ferroelectric o-phase (Pca21) Hf$_{0.5}$Zr$_{0.5}$O$_{2}$ (001) layer between two grounded N-terminated TiN (111) contacts, abrupt monodomain MFM stack, ordered alloy of 6 cation layers, rs-TiN strained to the ferroelectric's lattice, P with respect to cubic fluorite by r²SCAN+rVV10 (remark: not checked against measurements) → min. principal electrode strain for lattice matching to the film (tensile > 0) 1.2 %, highest eigenvalue of the in-plane strain tensor of the electrode matched to the film (tension positive) 1.4 %
short-circuited HfN(111)/Zn$_{0.67}$Mg$_{0.33}$O(0001)/HfN(111) capacitor with a wurtzite film and N-terminated electrodes, 8 cation planes in the film, cation-ordered with zigzag chains of the minority species, lattice mismatch taken up by straining the rock-salt HfN, sharp-interface monodomain model by r²SCAN+rVV10 (remark: not checked against measurements) → min. principal electrode strain for lattice matching to the film (tensile > 0) 1.4 %, highest eigenvalue of the in-plane strain tensor of the electrode matched to the film (tension positive) 1.5 %